DFT results

Within MS0, Ca₂CuO₃ [#71] (-1% (100) biaxial strain) is found to have a density of states within about 0.2 eV of the Fermi energy of 0.112 states/eV per atom.
Within optB86b-vdW, RaPdI6 [R-3m] is found to have a density of states within about 0.2 eV of the Fermi energy of 0.329 states/eV per atom.
Within SCAN, TaZrTi₂N₄ [#25] is found to have a density of states within about 0.2 eV of the Fermi energy of 0.419 states/eV per atom.
Within HSE06, Ti₃HfCu₂ [#123] (lattice parameters set to Sc₃HfCu₂ values) is found to have a density of states within about 0.2 eV of the Fermi energy of 0.622 states/eV per atom, a spin polarization near the Fermi level of -4.69 % and a maximum site-projected spin moment of 1.423 μ_B.